Q: What does GGA-PBEsol give for ordered Hf0.25Ti2.75N4 [No. 6] (remark: doubtful: the cell and its end members may not have kept one structure)?
A: The energy of mixing from Hf3N4 and Ti3N4 in the Pnma structure is 6.372 meV/atom.